Computed values

crystal, space group, case, functional, substitution energy [eV]
copper germanium telluride, Cm, "substitutional Pt impurity at the Cu site, site fraction 1/10", SevenNet-0 (machine-learned potential), -0.4